Computed values

At the r2SCAN ΔSCF level, an Al atom (bonded to 3 O at 1.76 to 1.79 Å and 1 W at 2.81 Å; 3.3 Å from the defect's centre; 2.6 Å into the amorphous Al2O3 from the electrode's outer plane) at Cl on O's site (1.8 Å into the amorphous Al2O3 from the electrode's outer plane) in a stack of W(110)/amorphous Al₂O₃/W(110) with an excess of 6.2 O atoms nm⁻² (remark: atoms' shifts narrowly missed their lab check; one small model of the interface; the stack has a lower, rebuilt form; includes a wider rearrangement of the stack; atoms move off their sites; the oxide's binding energies are probably too high) shows a core-level Al 2p binding energy (from the Fermi level, calibrated to one measured line) of 73.48 eV.